Task: estimate the r²SCAN+rVV10 result for Mg at the Cu(111)/h-BN interface (coherent, 2 BN layers) (most stable interstitial site, one solute atom per 0.66 nm², matched at 1:1 surface cells, rotated by 0°, BN strained by 0.7% and 0.7%) (remark: not checked against measurements; an idealized interface, with no sites tried inside the BN).
Answer: E_seg relative to a substitutional site in bulk Cu (negative if bound) 0.62 eV

Task: estimate the PBEsol result for solute In at the Σ9 (111)/(-1-15) asymmetric grain boundary ([1-10] tilt axis) in fcc copper (one impurity atom per 1.00 nm²) (remark: the same calculation in r2SCAN missed its lab check).
Answer: E_seg,min (from a bulk Cu substitutional site, negative if bound) -0.65 eV